First-principles data

crystal; symmetry; case; method; work function [eV]
BaCu4Te2; Cmmm; (041) surface; PBEsol; 3.9
Ni2In2O7(110) slab; #227; without spin polarization; r²SCAN+U; 4.8
D022 TaNi3(111) slab; -; without spin polarization; r²SCAN; 4.5
Tl3TaS2; P-6m2; (0001) surface; r²SCAN+rVV10; 2.9